DFT-PBEsol predicts that rhombohedral Ga2AlBSb4 (R3m, No. 160) has a ΔEf of 0.1 eV atom⁻¹.
GAM predicts that cubic NiAgGaAl (F-43m, No. 216) (remark: without LO-TO splitting) has a highest optical phonon frequency at Γ of 271 cm^-1.
DFT-PBEsol gives HfPtZn4 (P6/mmm) (remark: without LO-TO splitting) a highest optical phonon frequency at Γ of 230 cm^-1.
PET-OMat-S (machine-learned potential) gives tetragonal ordered Hf0.5Zr0.5In0.5Al0.5 (P4mm, No. 99) (remark: without LO-TO splitting) a highest optical phonon frequency at Γ of 299 cm^-1.
HISS gives orthorhombic VMoN2 (Amm2, No. 38) a mean density of states in a window of roughly ±0.2 eV centred on EF of 0.409 states/eV per atom.
HSE06+D3(BJ) gives monoclinic ordered Hf0.5Ti0.5SeTe (Pm, No. 6) an average volume per atom of 24 Å^3/atom.
DFT-HSE06 predicts that Tl2FBr (R-3m) (on the lattice of Cs2FBr) has a theoretical smallest direct gap of 3.625 eV.
DFT-r2SCAN gives cubic NiLa3O (Pm-3m, No. 221) (remark: without LO-TO splitting) a highest optical phonon frequency at Γ of 386 cm^-1.
PET-OMat-S+D3(BJ) (machine-learned potential) predicts that bismuthinite (Bi2S3) (Pnma) (+3.6% shear strain between [010] and [100]) has a frequency of the lowest Γ-point optical mode (negative values denote imaginary frequencies) of 22.29 cm^-1.
PBEsol+D3(BJ)-ATM predicts that cubic CsTaF3 (Pm-3m, No. 221) (lattice fixed to that of CsVF3) (remark: doubtful: a missing or small moment may come from starting with too little spin, or none) has a mean density of states in a window of roughly ±0.4 eV centred on EF of 0.767 states/eV per atom.
DFT-r2SCAN gives tetragonal HgBeC4N4S4 (I-4, No. 82) a frequency of the lowest Γ-point optical mode (negative values denote imaginary frequencies) of 34.12 cm^-1, an average ε∞ of 3.428, a directionally averaged long-wavelength refractive index of 1.851 and a birefringence Δn (ne − no) of -0.169.
WC predicts that rhombohedral RbK2LaBr6 (R3, No. 146) (-0.5% (0001) biaxial strain) has an E_strain of 0.136 meV per atom and an average in-plane normal stress (+ tensile, − compressive) of -0.109 GPa.
BLYP predicts that tetragonal In2STe2 (I4_1md, No. 109) (remark: doubtful: it includes the strain energy of another functional's geometry) has a ΔEf of -0.4 eV atom⁻¹.
PET-OMat-S (machine-learned potential) gives tetragonal Sr2FeO2F2 (I4/mmm, No. 139) (uniaxially strained by -3.6% along [110]) an E_strain of 10.70 meV per atom and a uniaxial tensile stress (negative in compression) of -6.213 GPa.
r2SCAN+SOC predicts that LaSn2Ge2 (P-3m1) has a mean density of states in a window of roughly ±0.2 eV centred on EF of 0.546 states/eV per atom.
HSEsol gives monoclinic ordered CaIn1.5Ga0.5Te4 (Pm, No. 6) (+3.6% (010) biaxial strain) a theoretical bandgap of 1.4 eV.